compound & symmetry & case & functional & remark & result \\
\hline
BiScO3 & R3c & -1% biaxial strain parallel to (0001) & mBJ & doubtful & directionally averaged hole effective mass (harmonic mean) 2.109 m₀ \\
CaF2-type CoSi2 & - & -3% biaxial strain parallel to (001) & PET-OMat-S (machine-learned potential) & - & ΔE vs. the undeformed cell 17.35 meV atom⁻¹; avg. in-plane stress (+ = tension) -5.614 GPa \\
Pb2SnS3 & I4/mmm & at 1 GPa & PBEsol & - & volume per atom 24.5 Å³ per atom \\
TaMo & I4_1/amd & - & PET-OMat-S (machine-learned potential) & - & formation energy from the elements -0.09 eV/atom \\
Sc3MoN & Pm-3m & - & PBEsol & - & density of states within about 0.2 eV of the Fermi energy 1.030 states/eV per atom; Voigt–Reuss–Hill shear modulus 59.32 GPa; Hill-averaged Young's modulus 154.2 GPa; C11 210.7 GPa; C12 87.43 GPa; C44 57.82 GPa \\
Pt4Ni2CuAgAl8 & Imm2 & - & PBE & - & a 6.056 angstrom; unit-cell edge length b 6.139 angstrom; c-axis length 12.17 angstrom; density 9.434 g/cm³; average nearest-neighbor distance ⟨dNN⟩ 2.584 angstrom; d_min(Al–first shell) 2.539 angstrom \\
GeBi2Se2Te2 & R3m & - & PBE+rVV10L & - & formation energy from the elements -0.27 eV/atom \\
ordered Li3P0.5As0.5 & P-6m2 & +3% biaxial strain parallel to (10-10) & optB86b-vdW & - & calculated VBM–CBM gap 0.62 eV \\
Ru2CoNiSi8 & P2/m & - & PET-OMat-S (machine-learned potential) & - & Voigt–Reuss–Hill shear modulus 34.02 GPa; Hill-averaged Young's modulus 95.16 GPa; Hill-averaged Poisson ratio 0.399; longitudinal acoustic velocity (polycrystalline average) 6.169 km s⁻¹; speed of sound (shear waves, polycrystal) 2.531 km s⁻¹; Debye temperature (elastic) 352.3 K \\
ordered Sn0.5Ge0.5 & F-43m & -0.5% biaxial strain parallel to (110) & LDA & - & density of states within about 0.2 eV of the Fermi energy 0.042 states/eV per atom; ΔE vs. the undeformed cell 0.474 meV atom⁻¹; avg. in-plane stress (+ = tension) -0.547 GPa \\
Ru3Co & Imm2 & +3% uniaxial strain along [010] & PBEsol & - & magnetization M 0.00 Bohr magnetons per atom \\
ordered CdS0.5Se0.5 & R-3m & at 0.5 GPa & PBEsol & doubtful & density of states within about 0.2 eV of the Fermi energy 0.133 states/eV per atom \\
WSSe & P-6m2 & -1% biaxial strain parallel to (0001) & GFN1-xTB (tight binding) & doubtful & electron effective mass m* 0.63 m₀ \\
YAl2N3 & Cmc2_1 & under uniaxial strain of -2% in the [010] direction & GLLB-SC & - & calculated VBM–CBM gap 4.47 eV \\
ordered Hg0.5Zn0.5S0.5Se0.5 & P3m1 & - & PBE & - & a 4.120 angstrom; c-axis length 27.43 angstrom; density 6.210 g/cm³; average nearest-neighbor distance ⟨dNN⟩ 2.484 angstrom \\
ZrPbS & P4/nmm & (001) plane strained biaxially by -4.5%, remaining dimensions unchanged & r2SCAN+rVV10 & - & calculated VBM–CBM gap 0.00 eV \\